| Formula | Space group | Theory | Result |
|---|---|---|---|
| MgGa6Sn | P4/mmm | r2SCAN | imaginary dielectric function ε2 (interband only) at 3 eV 6.2; imaginary dielectric function ε2 (interband only) at 5 eV 1.3 |
| NbRh | P4/mmm | r2SCAN | imaginary dielectric function ε2 (interband only) at 3 eV 19; imaginary dielectric function ε2 (interband only) at 5 eV 16 |
| SrAg6Zn6 | Immm | r2SCAN | imaginary dielectric function ε2 (interband only) at 0.5 eV 88; imaginary dielectric function ε2 (interband only) at 0.75 eV 65; imaginary dielectric function ε2 (interband only) at 1 eV 52; imaginary dielectric function ε2 (interband only) at 1.25 eV 38; imaginary dielectric function ε2 (interband only) at 1.5 eV 23; imaginary dielectric function ε2 (interband only) at 2 eV 12 |
| As₄Ni₆P₂Sr₃ | Immm | r2SCAN | imaginary dielectric function ε2 (interband only) at 3 eV 6.1; imaginary dielectric function ε2 (interband only) at 5 eV 6.8 |
| CaPt4P2 | P42/mnm | r2SCAN | imaginary dielectric function ε2 (interband only) at 3 eV 9.9; imaginary dielectric function ε2 (interband only) at 5 eV 6.7 |
| Ag₂Al₂Ca | I4/mmm | r2SCAN | imaginary dielectric function ε2 (interband only) at 3 eV 7.5; imaginary dielectric function ε2 (interband only) at 5 eV 3.9 |
| Mo₁₁W | Immm | r2SCAN | imaginary dielectric function ε2 (interband only) at 0.5 eV 18; imaginary dielectric function ε2 (interband only) at 0.75 eV 20; imaginary dielectric function ε2 (interband only) at 1 eV 21; imaginary dielectric function ε2 (interband only) at 1.25 eV 19; imaginary dielectric function ε2 (interband only) at 1.5 eV 21; imaginary dielectric function ε2 (interband only) at 2 eV 30 |
| BaPt₂Sn | Pnma | r2SCAN | imaginary dielectric function ε2 (interband only) at 3 eV 9.7; imaginary dielectric function ε2 (interband only) at 5 eV 5.4 |
| Au₂NiTa | P4mm | r2SCAN | imaginary dielectric function ε2 (interband only) at 0.5 eV 55; imaginary dielectric function ε2 (interband only) at 0.75 eV 56; imaginary dielectric function ε2 (interband only) at 1 eV 48; imaginary dielectric function ε2 (interband only) at 1.25 eV 36; imaginary dielectric function ε2 (interband only) at 1.5 eV 29; imaginary dielectric function ε2 (interband only) at 2 eV 17 |
| ordered YTe₀.₂₅Se₀.₇₅ | P6₃/mmc | r2SCAN+rVV10 | imaginary dielectric function ε2 (interband only) at 3 eV 2.6; imaginary dielectric function ε2 (interband only) at 5 eV 7.0 |
| Al₃HfTi₃ | P6₃/m | r2SCAN | imaginary dielectric function ε2 (interband only) at 0.5 eV 58; imaginary dielectric function ε2 (interband only) at 0.75 eV 49; imaginary dielectric function ε2 (interband only) at 1 eV 36; imaginary dielectric function ε2 (interband only) at 1.25 eV 34; imaginary dielectric function ε2 (interband only) at 1.5 eV 29; imaginary dielectric function ε2 (interband only) at 2 eV 23 |
| Au₅ScZn₄ | P4/mmm | r2SCAN | imaginary dielectric function ε2 (interband only) at 3 eV 11; imaginary dielectric function ε2 (interband only) at 5 eV 4.4 |
| BPd₂Pt₄Y₂ | I4/mmm | r2SCAN | imaginary dielectric function ε2 (interband only) at 0.5 eV 55; imaginary dielectric function ε2 (interband only) at 0.75 eV 35; imaginary dielectric function ε2 (interband only) at 1 eV 27; imaginary dielectric function ε2 (interband only) at 1.25 eV 24; imaginary dielectric function ε2 (interband only) at 1.5 eV 22; imaginary dielectric function ε2 (interband only) at 2 eV 24 |
| Ge₂Se₃SiY₆ | C2/m | r2SCAN+rVV10 | imaginary dielectric function ε2 (interband only) at 0.5 eV 15; imaginary dielectric function ε2 (interband only) at 0.75 eV 13; imaginary dielectric function ε2 (interband only) at 1 eV 13; imaginary dielectric function ε2 (interband only) at 1.25 eV 13; imaginary dielectric function ε2 (interband only) at 1.5 eV 13; imaginary dielectric function ε2 (interband only) at 2 eV 10 |
| CoTh₆Tl₂ | P6̄2m | r2SCAN | imaginary dielectric function ε2 (interband only) at 3 eV 12; imaginary dielectric function ε2 (interband only) at 5 eV 6.6 |
| CuDySn | P6₃/mmc | r2SCAN | imaginary dielectric function ε2 (interband only) at 0.5 eV 11; imaginary dielectric function ε2 (interband only) at 0.75 eV 25; imaginary dielectric function ε2 (interband only) at 1 eV 49; imaginary dielectric function ε2 (interband only) at 1.25 eV 26; imaginary dielectric function ε2 (interband only) at 1.5 eV 23; imaginary dielectric function ε2 (interband only) at 2 eV 14 |